Calculated properties

ZnCd4Te5 (I-4, No. 82), (132) surface, against: Si / band alignment (HSE06, as a correction to r2SCAN+rVV10) / CBO vs Si (HSE06, most stable facet) 0.31 eV / HSE06 hole barrier Φh from Si at the lowest-energy surface 0.25 eV / lower of the electron and hole barrier heights from silicon calculated with HSE06 0.25 eV